In4NP2Sb (space group P3m1), P3m1 order with 30% unlike pairs by DFT-LDA (remark: doubtful: it includes the strain energy of another functional's geometry) => ΔEf -0.01 eV atom⁻¹